DFT results

O vacancy with added H near the interface of SiO2 on the polar faces of 4H-SiC, 0.9 Å into the amorphous SiO2 from interface 1, the Si face, (0001), of 4H-SiC against SiO2 by HISS (remark: one site in one model; the passivant doesn't stay bonded at the defect; the same calculation in HSE06 missed its lab check) → +1/0 trap level above the valence band edge of 4H-SiC 1.88 eV, 0/-1 trap level above the valence band edge of 4H-SiC 3.07 eV